DFT results

When Bi4Sb4Se3S3Te6 (space group Pm) is calculated with LDA (remark: doubtful: it includes the strain energy of another functional's geometry), the ΔE_mix vs. R3m Bi2Sb2S3Te3 and R3m Bi2Sb2Se3Te3 is 4.399 meV per atom.
We ran r2SCAN+rVV10 on a two-dimensional (2D) nanosheet of Mo2SSe3 (space group Cm) (3-layer slab) and found that its directional harmonic mean hole mass ⟨1/mh*⟩⁻¹ is 0.906 m_e.
When the Bi_Cd defect in CdNa2Pb (space group F-43m) (substituted fraction x = 1/8) is calculated with SCAN, the electronic density of states near the Fermi level (within about 0.4 eV) is 0.216 states/eV per atom.
We ran GFN1-xTB (tight binding) on the neutral V_Si defect (site 1 of 7) in CSi7 (space group C2/m) (supercell of 32 atoms) and found that its electronic density of states near the Fermi level (within about 0.4 eV) is 0.251 states/eV per atom.
We ran PET-OMat-S (machine-learned potential) on Fe2NiB3 (space group Cmcm) and found that its E_form is -0.33 eV per atom.
We ran PBE on a neutral Cl vacancy in Ni3PSn2Cl (space group R3m) (28-atom cell, from the pure elements) and found that its energy of formation is 1.25 eV.
We ran LDA on a thin (110)-oriented layer of NbRh (thickness ≈ 8 Å, Ir substituted for the outermost Rh) and found that its electronic density of states near the Fermi level (within about 0.2 eV) is 1.153 states/eV per atom.
We ran SevenNet-0 (machine-learned potential) on Mg3O4Zn (11-20) (space group R-3m) (7.5 Å thick film) and found that its E_surf is 2.00 J m-2.
When LiMnNbO4 (space group P4322) is calculated with PBE, the maximum spin magnetic moment on a single atom is 4.401 μB.
When FeTe2Zn (11-20) (space group P-3m1) (8.3 Å thick film) is calculated with PBEsol (remark: doubtful), the calculated E_gap is 0.00 eV.
When antifluorite K2Se is calculated with GW (G0W0 from PBE), the calculated E_gap is 3.61 eV.
We ran PET-OMat-S (machine-learned potential) on the (110) surface of HfZrCN (space group P4/mmm) (9.2 Å film) and found that its E_surf is 1.30 J m-2.
When Al2GaInSb4 (space group I-42m) is calculated with SevenNet-0 (machine-learned potential), the isotropic shear modulus μ (Hill approximation) is 14.57 GPa, the Young's modulus (Voigt–Reuss–Hill average) is 39.26 GPa, the max. Γ phonon freq. (computed cell) is 289.1 1/cm, the ΔE_mix vs. P-4m2 GaAlSb2 and P-4m2 InAlSb2 is 0.112 meV per atom, the Hill-averaged Poisson ratio is 0.347 and the empirical-model Hv is 2.200 GPa.
When a neutral Sb-on-Co antisite in CoSbS (space group P213) (24-atom cell, from the pure elements) is calculated with RPBE (remark: doubtful: it includes the strain energy of another functional's geometry), the energy of formation is 4.71 eV.
When the neutral Se_i defect in Ir3Se4Te4 (space group P-1) (33-atom supercell, elemental reference states) is calculated with r2SCAN (remark: doubtful: it includes the strain energy of another functional's geometry), the energy of formation is 3.61 eV.
When a neutral Zn vacancy in CdZnTe2 (space group P-4m2) (32-atom cell, from the pure elements) is calculated with r2SCAN (remark: doubtful), the energy of formation is 2.50 eV.